Calculated properties

Task: estimate the hybrid DFT (HSE06) result for Mo on W's site beside O on Se's site in free-standing monolayer 2H-WSe2 (remark: not checked against measurements).
Answer: binding energy (positive if they attract) (between neutral defects) -0.07 eV